Computed values

Task: estimate the r²SCAN result for Al₆Ni₄PtIr [I4mm, #107].
Answer: bulk modulus B 191 GPa

Q: What does PET-OMat-S (machine-learned potential) give for V₃Nb₂N₅ [P-6m2, #187]?
A: The bulk modulus B is 331 GPa.